Crystal & System & Functional & Remark & Work function Φ [eV] \\
\hline
SSeV & 2D sheet & LDA & doubtful & 5.68 \\
carbon & 2D sheet & LDA & doubtful & 4.65 \\
BrCGa & 2D sheet & PBE+D3(BJ)+SOC & - & 5.50 \\
PbGeSe2Te & sheet, two layers, turned 180°, Se over Te & r2SCAN+SOC & doubtful & 5.90 \\
Ti2Te2P & sheet & LDA & - & 5.18 \\
GeS$_4$Sb$_2$ & 2D sheet, bilayer, 0° twist, S atop Ge & LDA & doubtful & 6.00 \\
manganese disulfide & 2D sheet, bilayer, 0° twist, S atop Mn & LDA & - & 6.00 \\
BrNNb & 2D sheet, bilayer, 0° twist, Br atop Nb & LDA & doubtful & 5.12 \\
Pt2SeTe & sheet, two layers, parallel, Se over Pt & LDA & doubtful & 4.77 \\
TiSSe & sheet, two layers, parallel, Se over S & PBE+D3(BJ) & doubtful & 5.49 \\
SbScSeTe$_2$ & 2D sheet, two monolayers in the same orientation, tellurium above tellurium & PBE+D3(BJ) & doubtful & 5.65 \\
GeSSb$_2$Te$_3$ & 2D sheet, bilayer, 0° twist, Te atop Sb & rev-vdW-DF2 & doubtful: the k-mesh, or the interpolation on it, may be too coarse & 4.40 \\
titanium diselenide & 2D sheet, bilayer, 180° twist, Se above subsurface Se & rev-vdW-DF2 & - & 5.50 \\
NbS2 & sheet, two layers, parallel, S over Nb & r2SCAN+rVV10 & - & 6.27 \\
niobium diselenide & 2D sheet, bilayer, 180° twist, Se on top of Nb & PBE & - & 5.52 \\
tantalum diselenide & 2D sheet, bilayer, 180° twist, Se on top of Ta & PBE+D3(BJ) & - & 5.39 \\
tantalum disulfide & 2D sheet & rev-vdW-DF2 & - & 5.24 \\
STaTe & 2D sheet & r2SCAN & doubtful & 4.18 \\
MoSTe & 2D sheet, 2L, θ = 0°, S-over-hollow registry & PBE+D3(BJ) & doubtful & 3.30 \\
SeTeV & 2D sheet, 180°-twisted bilayer with Se in the hollow position & PBE & doubtful & 4.73 \\
tin ditelluride & 2D sheet, 2L, θ = 180°, Te atop Te & PBE+D3 & - & 4.82 \\
vanadium disulfide & 2D sheet & LDA & doubtful & 6.24 \\
Bi$_2$GeTe$_4$ & 2D sheet, 2L, θ = 0°, Te aligned over a deeper Te atom & rev-vdW-DF2 & doubtful & 4.46 \\
gallium antimonide & 2D sheet, 2L, θ = 180°, Sb atop Sb & r2SCAN & - & 4.46 \\